Simulation summary

Fe3Co (space group P4/mmm) was studied in r2SCAN meta-GGA, where its scattering efficiency of the most intense Raman band equals 0 ×10⁻⁹ per cm per sr and its total Raman scattering efficiency equals 0 ×10⁻⁹ per cm per sr.

Within r2SCAN + SOC, NbSeBr$_{3}$ (space group P2/c) (remark: The undoped crystal's own electrons and holes change the coefficient by 10 μV/K or more up to 10¹⁹ per cm³ at 900 K, and the second set's often at heavier doping and lower temperature too. Those values hang on the gap, and on giving electrons and holes the same relaxation time. r2SCAN usually makes a gap too narrow. HSE06 gives these bands a gap of 1.68 eV) is found to have a carrier concentration n = p in the undoped material at 600 K of 2.8e+16 cm⁻³ and a carrier concentration n = p in the undoped material at 900 K of 1.4e+18 cm⁻³.

Within r2SCAN meta-GGA, calcium pyroborate (Ca$_{2}$B$_{2}$O$_{5}$) (space group P2$_{1}$/c) is found to have an energy above hull (E$_{hull}$) of 0.0 meV/atom, a cohesive energy (E$_{coh}$) of 6.48 eV atom⁻¹ and a ρ$_{calc}$ of 2.79 g/cc. In experiments on Ca2B2O5 (P21/c), the density is 2.85 g/cm³.

RbAu$_{2}$As (space group Cmcm) was studied in r2SCAN+rVV10 (remark: has imaginary modes), where its minimum phonon frequency (negative if imaginary) equals -20 cm-1, its largest phonon frequency in the Brillouin zone equals 274 cm-1 and its frequency of the highest longitudinal optical (LO) mode at the Γ point equals 274 cm-1.